Compound; Symmetry; System; Functional; V/N [Å³/atom]
ordered GaP0.6As0.4; I-4m2; -; PET-OMat-S (machine-learned potential); 22
Ta3Mo5; P4mm; -; PET-MAD-S 1.6 (machine-learned potential); 17
Ru4Sc3V; P4/mmm; -; HSE12; 15
CaGeTe2; R-3m; at p = 4 GPa; DFT (LDA); 26